compound & symmetry & case & functional & remark & result \\
\hline
cubic dititanium carbide & - & dilute B$_{\mathrm{C}}$ & r2SCAN & with a chemical potential of -2.26 eV for the replaced atom & enthalpy of solution from the pure element -0.88 eV \\
dimolybdenum carbide (Mo$_{2}$C) & P-31m, trigonal & dilute O$_{\mathrm{C}}$ & r2SCAN & with a chemical potential of -0.34 eV for the replaced atom & enthalpy of solution from the pure element -1.46 eV \\
B2 PdIn & - & silicon dissolved at low concentration & r2SCAN & it replaces In; with a chemical potential of -0.49 eV for the replaced atom & enthalpy of solution from the pure element 0.16 eV \\
SrRh$_{2}$Ge$_{2}$ & I4/mmm, tetragonal & antimony dissolved at low concentration & r2SCAN & it replaces Ge; with a chemical potential of -1.63 eV for the replaced atom & enthalpy of solution from the pure element -1.23 eV \\
NiPd3Si4 & P21/m & dilute Ta solute & r2SCAN & it replaces Pd; with a chemical potential of -1.02 eV for the replaced atom & enthalpy of solution from the pure element 0.00 eV \\
rock-salt tin monotelluride & Fm-3m, cubic & copper dissolved at low concentration & r²SCAN+rVV10 & it replaces Sn; with a chemical potential of -0.49 eV for the replaced atom & enthalpy of solution from the pure element 0.28 eV \\
CaCo$_{2}$Ge$_{2}$ & I4/mmm, tetragonal & nickel dissolved at low concentration & r2SCAN & it replaces Co; with a chemical potential of -0.16 eV for the replaced atom & enthalpy of solution from the pure element -0.49 eV \\
Cu3Au-type Mn$_{3}$Ge & - & zirconium dissolved at low concentration & r2SCAN & it replaces Mn; with a chemical potential of -0.05 eV for the replaced atom & enthalpy of solution from the pure element -0.03 eV \\
Hf$_{5}$Te$_{4}$ & I4/m, tetragonal & gallium dissolved at low concentration & r2SCAN & it replaces Te; with a chemical potential of -1.36 eV for the replaced atom & enthalpy of solution from the pure element 0.32 eV \\
Ti$_{2}$AlN MAX phase & - & copper dissolved at low concentration & r2SCAN & it replaces Al; with a chemical potential of -0.78 eV for the replaced atom & enthalpy of solution from the pure element 0.35 eV \\
Mn3Sn2 & Pnma & dilute Sc solute & r2SCAN & it replaces Mn; with a chemical potential of -0.1 eV for the replaced atom & enthalpy of solution from the pure element -0.69 eV \\
ZrRhSn & P-62c, hexagonal & tantalum dissolved at low concentration & r2SCAN & it replaces Zr; with a chemical potential of -1.39 eV for the replaced atom & enthalpy of solution from the pure element 0.31 eV \\
MnCu7 & Fm-3m & dilute Sn solute & r2SCAN & it replaces Mn; with a chemical potential of -0.18 eV for the replaced atom & enthalpy of solution from the pure element 0.13 eV \\
ZrSi2-type hafnium disilicide & - & dilute B$_{\mathrm{Si}}$ & r2SCAN & with a chemical potential of 0.0 eV for the replaced atom & enthalpy of solution from the pure element 0.06 eV \\
CaZnGe & P63/mmc & dilute As solute & r2SCAN & it replaces Ge; with a chemical potential of -1.14 eV for the replaced atom & enthalpy of solution from the pure element -1.67 eV \\
Ni2Si & Pnma & dilute Co solute & r2SCAN & it replaces Ni; with a chemical potential of -0.64 eV for the replaced atom & enthalpy of solution from the pure element -0.36 eV \\
orthorhombic black phosphorus & - & rhodium dissolved at low concentration & r²SCAN+rVV10 & it replaces P & enthalpy of solution from the pure element 0.08 eV; heat of solution ΔH$_{sol}$ at the solubility limit 2.75 eV; solute relaxation volume -6.3 Å³ per solute atom \\
Co$_{3}$GaAl$_{3}$ & R-3m, rhombohedral & silicon dissolved at low concentration & r2SCAN & it replaces Ga; with a chemical potential of 0.0 eV for the replaced atom & enthalpy of solution from the pure element -0.43 eV \\
Ca$_{2}$Zn$_{15}$Ga$_{2}$ & R-3m, rhombohedral & zirconium dissolved at low concentration & r2SCAN & it replaces Ca; with a chemical potential of -1.33 eV for the replaced atom & enthalpy of solution from the pure element -1.01 eV \\
Mn$_{2}$Co$_{2}$Al$_{7}$ & C2/m, monoclinic & tin dissolved at low concentration & r2SCAN & it replaces Al; with a chemical potential of -0.24 eV for the replaced atom & enthalpy of solution from the pure element 0.82 eV \\
La$_{2}$Ni$_{2}$In & Pbam, orthorhombic & tin dissolved at low concentration & r2SCAN & it replaces In; with a chemical potential of -1.18 eV for the replaced atom & enthalpy of solution from the pure element -1.58 eV \\
Rh & Fm-3m & dilute Cr solute & r2SCAN & it replaces Rh & enthalpy of solution from the pure element -0.55 eV; heat of solution ΔH$_{sol}$ at the solubility limit 0.07 eV; solute relaxation volume -0.8 Å³ per solute atom; impurity moment μ$_{imp}$ 2.5 μ_B \\
orthorhombic PdSe2 & Pbca & dilute V solute & r²SCAN+rVV10 & it replaces Pd; with a chemical potential of -0.94 eV for the replaced atom & enthalpy of solution from the pure element -1.56 eV \\
niobium arsenide (NbAs) & I4$_{1}$md, tetragonal & tin dissolved at low concentration & r2SCAN & it replaces As; with a chemical potential of -1.25 eV for the replaced atom & enthalpy of solution from the pure element 1.16 eV \\